Simulation summary

At the DFT-HSE06 level, Mg6VZnO8 (P4/mmm) shows an a of 4.236 Å and a c of 8.442 Å.
According to DFT-r2SCAN, a substitutional antimony impurity at the tellurium site (SbTe) (next to 1 Ag and 2 In) in tetragonal AgIn4AlTe8 (P-42m) (1/16 substitution) has an a of 6.239 Å, a c of 12.65 Å, a ⟨d_NN⟩ (dopant site, 3-fold coordination) of 2.774 Å and a change in average atomic volume of -0.502 %.
At the DFT-r2SCAN level, Se substituting for C in Ag2CO3 (P21/m) (1 in 6) shows an a of 3.391 Å, a b lattice parameter of 9.762 Å, a c of 4.742 Å, a ⟨d_NN⟩ (dopant site, 3-fold coordination) of 1.709 Å and a change in average atomic volume of 4.432 %.
According to DFT-r2SCAN, a substitutional tin impurity at the arsenic site (SnAs) in monoclinic In6AsSb5 (C2) (1/4 substitution) has an a of 6.499 Å, a b lattice parameter of 19.48 Å, a c of 6.495 Å, a ⟨d_NN⟩ (dopant site, 4-fold coordination) of 2.788 Å and a change in average atomic volume of 0.494 %.